First-principles data

According to DFT-PBEsol, As3N5 (space group Imm2, #44) (+2.4% biaxial (100) strain at constant perpendicular cell length) has a hole effective mass (harmonic mean over directions) of 1.407 m_e, an elastic strain energy of 5.217 meV per atom and a half-trace of the in-plane stress tensor (compression negative) of 3.101 GPa.
At the PBE+D3(BJ) level, ordered Ge0.5Si0.5O2 (space group P2_1, #4) (uniaxially strained by +3% along [100]) shows a hole effective mass (harmonic mean over directions) of 2.507 m_e, an elastic strain energy of 2.142 meV per atom and a tension-positive uniaxial stress of 1.743 GPa.